{"formula": "Pt2Al9", "sg": "P2_1/c, #14", "xc": "DFT (PBEsol)", "average volume per atom [Å3/atom]": 16}
{"formula": "NaNdZr2O6", "sg": "Fm-3m, #225", "xc": "DFT (PBE)", "average volume per atom [Å3/atom]": 14}
{"formula": "PbCdSeTe", "sg": "R3m", "xc": "DFT (PBEsol)", "average volume per atom [Å3/atom]": 28}
{"formula": "PbCdTe2", "sg": "R-3m, #166", "case": "+0.75% equibiaxial strain in (0001)", "xc": "PET-OMat-S (machine-learned potential)", "average volume per atom [Å3/atom]": 32}